Computed values

r2SCAN predicts that interstitial sodium (Na<sub>i</sub>) in fluorite CaF<sub>2</sub> has a distance from the Na atom to its nearest neighbour, F (charge +1) of 2.29 Å.